Within r2SCAN+rVV10, the band of the O-H stretch of weakly hydrogen-bonded OH bonded to Ga (one mode per cell) at the reacting site before the step O-H* + WF6 → O-WF5* + HF on a-InGaZnO4 (6.9 OH/nm²) (1.2 nm² supercell) (remark: one small patch, and a learned potential made the glass) is found to have a mean length of the stretching bonds of 0.969 Å, a Cartesian force constant between the bond's two atoms (along the bond) of 47.1 eV/Å² and a hydrogen-bond length from H to O of 2.21 Å. the gas-phase oxidative addition IrCp(CO) + GeH4 → IrH(GeH3)Cp(CO) was studied in r2SCAN-D4//ωB97X-D3(BJ) (remark: the same calculation in ωB97M-V missed its lab check on activation energies; strong spin-orbit coupling is left out), where its activation enthalpy at 298 K (from separated reactants, triplet path) equals -1.0 kJ/mol. Within HSE06, the V_Hf–W_Hf complex in ordered Hf0.5Zr0.5O2 [Pc, #7] (polar orthorhombic phase, Hf and Zr in alternate (001) planes, charge -1, spin 1/2, about C1 symmetry, nucleus: O with 2 Zr at 2.15 to 2.28 Å, 2 Hf at 2.17 to 2.25 Å and 1 O at 2.23 Å, 2.23 Å from the atom with the most spin) (remark: this charge is never the stable one) is found to have an isotropic ¹⁷O hyperfine coupling a of -46.9 MHz, an axial ¹⁷O hyperfine coupling b (A∥ = a + 2b) of -25.7 MHz, a quadrupole coupling eQVzz/h of ¹⁷O of -1.89 MHz, a field-gradient asymmetry η of 0.77, a net spin on the atom (in its Voronoi cell) of 0.149 electrons and a net s spin on the atom (in its PAW sphere) of 0.007 electrons. Within HSE06, Mg on Ga's site next to Zn on Ga's site in beta-Ga2O3 [C2/m] (charge -1, spin 1/2, on the Ga site with 4 O at a mean 1.84 Å and the Ga site with 6 O at a mean 2.00 Å, about C1 symmetry, nucleus: Ga with 4 O at 1.83 to 1.87 Å, 3.36 Å from the atom with the most spin) (remark: the isotropic part lacks core polarization) is found to have a principal ⁶⁹Ga hyperfine value (smallest in size) of -13.5 MHz, a principal ⁶⁹Ga hyperfine value (middle in size) of -14.7 MHz and a principal ⁶⁹Ga hyperfine value (largest in size) of -15.0 MHz. Within RPBE, a single ruthenium adatom on nickel (111) subjected to 1.5% in-plane biaxial compression is found to have a distance to the nearest Ni atom (at its lowest site) of 2.35 Å, a height above the clean surface's outermost atom (at its lowest site) of 1.84 Å, a Bader charge (at its lowest site) of 0.07 e, a magnitude of its Hirshfeld spin moment (at its lowest site) of 2.46 μB and an energy in the hcp hollow less that in the fcc hollow of -0.017 eV. The etch step (*GeH)(*Si)2Si(OH) + HF(g) + H2O(g) → (*GeH)(*Si)SiF(OH) + *SiH + H2O(g) (HF breaking the Si-Si back bond, with H2O as the proton's relay) on Si0.5Ge0.5(100), with OH on each dimer's Si and H on its Ge, on alternate sides of the row (at the Si that starts bonded to O at 1.66, Si at 2.35, Si at 2.36 and Ge at 2.47 Å, whose 2.35 Å bond breaks, 1.22 nm² cell) was studied in transition-state theory on HSE06-D3(BJ)//r2SCAN+rVV10 with a ωB97M-V cluster correction (remark: r2SCAN+rVV10 missed its lab check on barriers; one random arrangement of the alloy; other bonds change too; this method's largest rise lies between other states), where its log10 of the rate constant of crossing the barrier in s⁻¹ (from the adsorbed state, 25 °C) equals -11.5, its log10 of the rate constant of crossing the barrier in s⁻¹ (from the adsorbed state, 250 °C) equals -0.9 and its log10 of the rate constant of crossing the barrier in s⁻¹ (from the adsorbed state, 600 °C) equals 4.8. cerium-doped Hf0.5Zr0.5O2 in the polar Pca2_1 phase, Ce on 12.5% of cation sites ((111)-oriented film at 0% epitaxial strain, biaxial, one Hf14Zr14Ce4O64 special quasirandom structure, uniform switching through the Pbcm phase, oxygen ions passing through the cation planes) was studied in PBEsol (remark: the same calculation in r2SCAN+rVV10 missed its lab check; real films switch at far lower fields), where its intrinsic coercive field from the path's steepest slope (forward) equals 15.1 MV/cm and its intrinsic coercive field from the path's steepest slope (backward) equals 15.2 MV/cm. Within r²SCAN, the V_O–C_N complex in sinoite (disilicon dinitride oxide) (ground-state configuration in each charge state) (remark: the supercell may bias an open shell's anisotropy; not checked against measurements) is found to have a lowest principal value of the elastic dipole (positive if it expands the crystal) (charge 0) of -14.5 eV, a middle principal value of the elastic dipole (positive if it expands the crystal) (charge 0) of -1.2 eV and a highest principal value of the elastic dipole (positive if it expands the crystal) (charge 0) of 3.5 eV. the first transition state in the aqueous cleavage of the Si-C bond of SiF3-CH2CH2SiH3 (a cluster model of SiC or SiCO) by acid hydrolysis with H3O⁺ (3 further explicit waters, etchant at 1 mol/L, associative path; at this point: Si-O forms) was studied in ωB97M-V/SMD//B3LYP-D4, where its Si-C Wiberg bond order (bond to the leaving group) equals 0.80, its intrinsic atomic orbital charge on the central Si equals 1.96 e, its intrinsic atomic orbital charge on the leaving C equals -0.73 e and its Si-O Wiberg bond order (forming bond) equals 0.24. Within r2SCAN ΔSCF on r2SCAN+rVV10 geometries, a Cl atom (in CH3AlCl; bonded to Al) of reacted AlMe2Cl (split into CH3AlCl (on O) and C2H6 (with CH3 from the slab, with no bond to the surface)) on (101)-oriented α-cristobalite SiO2 with 4.9 × 10¹⁴ surface OCH3 groups/cm² (surface coverage 0.61 nm⁻²) (remark: its lab check passed, but had no case like this; other products may be lower) is found to have a core-level Cl 2p3/2 binding energy (from the vacuum level of the adsorbate-free surface, calibrated to one measured line) of 203.31 eV. RhSi [P213] (B20 structure, in tension along [110], other stresses relaxed) was studied in RPBE, where its true tensile stress (at 8.4% tensile strain) equals 13.3 GPa. An O atom (of a hydroxyl; neighbours Zn at 2.01 Å (which has 5 O), Zn at 2.01 Å (4 O), Zn at 2.02 Å (4 O); H at 0.971 Å; 0.97 Å from the defect) at interstitial H (charge +1; as a hydroxyl; nearest metals Zn at 2.2 Å, Zn at 2.4 Å, Zn at 2.4 Å, Zn at 2.5 Å and Zn at 3.2 Å) in amorphous indium gallium zinc oxide with an atomic ratio of In:Ga:Zn = 2:1:3 was studied in r2SCAN with half a core hole (remark: such values missed their lab check; a learned potential made the glass; includes a lasting rearrangement of the glass), where its shift of the onset of the O K-edge absorption (relative to the same atom without the defect) equals 1.99 eV and its shift of the centroid of the O K-edge absorption (relative to the same atom without the defect) equals 1.18 eV. Within r2SCAN+rVV10 on rev-vdW-DF2 geometries, an ordered monolayer of the thiol C6H5F9S (R-SH → RS* + ½ H2, R = 1H,1H,2H,2H-perfluorohexyl) on bare Co(0001) surface (areal density 3.17 nm⁻², 1-molecule supercell) (remark: not checked against measurements) is found to have a reaction energy per molecule (from the uncoated surface and the gas, negative if favourable) of -2.16 eV and a work function of the uncoated surface of 5.14 eV. Within RPBE//rev-vdW-DF2, breakdown of SiCl2OCH(CH3)2 already adsorbed on Si/Ti-terminated Ti5Si3(0001) into CH3CH(CH3)O* and SiCl2* (remark: the program warned about an electronic state; the barrier may be too low, as DFT didn't follow the whole path) is found to have an activation barrier from the adsorbed reactant of 0.78 eV. A Zn atom (bonded to 4 O at 1.93 to 2.02 Å; 3.1 Å from the defect's centre; 0.5 Å into the amorphous In3GaZn2O8 from the interface) at an O vacancy with added NH (charge +6; 0.6 Å into the amorphous In3GaZn2O8 from the interface) in a stack of Al2O3 on In3GaZn2O8 (both amorphous) was studied in PBEsol ΔSCF on HSE06 geometries (remark: atoms' shifts narrowly missed their lab check; one small model of the interface; includes a wider rearrangement of the stack; an unsure alignment; atoms move off their sites; the passivant doesn't stay bonded at the defect), where its core-level Zn 2p binding-energy shift (relative to the mean line inside the amorphous In3GaZn2O8 without the defect) equals 1.71 eV, its initial-state part of the Zn 2p shift (relative to the mean line inside the amorphous In3GaZn2O8 without the defect) equals 1.56 eV and its final-state (screening) part of the Zn 2p shift (relative to the mean line inside the amorphous In3GaZn2O8 without the defect) equals 0.15 eV. A Ga atom (with a share of the trapped electrons; neighbours O at 1.89, 2.00 and 2.04 Å; nearest metal Ga at 2.83 Å; 1.51 Å from the defect) at an O vacancy (charge 0; the missing O was bonded to 4 Ga; nearest metals Ga at 1.5 Å, Ga at 2.0 Å, Ga at 2.3 Å, Ga at 2.4 Å and Ga at 3.3 Å) in amorphous indium-gallium oxide (1:5 In:Ga) was studied in LAK ΔSCF on r2SCAN geometries (remark: not checked against measurements; a learned potential made the glass), where its core-level Ga 2p binding-energy shift (relative to its element's mean in the defect-free film) equals -0.75 eV.